DFT results

compound & case & method & remark & result \\
\hline
Ge(001)-(2×1):H surface, apart from the reacting sites & reaction Sb(CH3)3(g) → Sb(CH3)2* + CH3* (dissociative adsorption) at the two atoms of one dimer (bare Ge and bare Ge), 2.56 nm² slab cell & transition-state theory on RPBE//r2SCAN+rVV10 & r2SCAN+rVV10 missed its lab check on barriers; one fragment hasn't reached its own site & log10 of the reaction rate per free site in s⁻¹ from the gas at 1 Torr and 300 °C -9.3; log10 of the reaction rate per free site in s⁻¹ from the gas at 1 Torr and 400 °C -7.8; log10 of the reaction rate per free site in s⁻¹ from the gas at 1 Torr and 500 °C -6.7; log10 k$_{ads}$→TS (k in s⁻¹) at 300 °C -0.2; log10 k$_{ads}$→TS (k in s⁻¹) at 400 °C 1.7; log10 k$_{ads}$→TS (k in s⁻¹) at 500 °C 3.1 \\
amorphous Ga-Zn oxide (Ga:Zn = 1:5) & Zn atom (bonded to 3 O; to 4 O without the defect; 3.98 Å from the defect) at interstitial H (charge +1; as a hydroxyl; nearest metals Zn at 2.4 Å, Zn at 2.5 Å, Zn at 2.6 Å, Zn at 2.6 Å and Ga at 2.8 Å) & r²SCAN & such values missed their lab check; a learned potential made the glass & zinc-67 quadrupolar coupling C_Q 48.3 MHz; asymmetry parameter of the nuclear quadrupole interaction 0.29 \\